When one Cl atom captured by the Ni monovacancy in Ni3Si (trinickel silicide) (space group Pm-3m) is calculated with PBEsol on rescaled r2SCAN geometries (remark: not checked against measurements; the small cell strains the interstitial, raising its energy), the log10 of the vacancy-to-host-atom ratio at which half of the chlorine is trapped at 100 °C is -57.4, the log10 of the vacancy-to-host-atom ratio at which half of the chlorine is trapped at 400 °C is -31.5 and the log10 of the vacancy-to-host-atom ratio at which half of the chlorine is trapped at 800 °C is -19.5.

We ran PBEsol on rescaled r2SCAN geometries on one Cl atom captured by the C monovacancy in HfC (hafnium(IV) carbide) (space group Fm-3m) (remark: not checked against measurements) and found that its log10 of the vacancy-to-host-atom ratio at which half of the chlorine is trapped at 100 °C is -68.4, its log10 of the vacancy-to-host-atom ratio at which half of the chlorine is trapped at 400 °C is -37.4 and its log10 of the vacancy-to-host-atom ratio at which half of the chlorine is trapped at 800 °C is -23.0.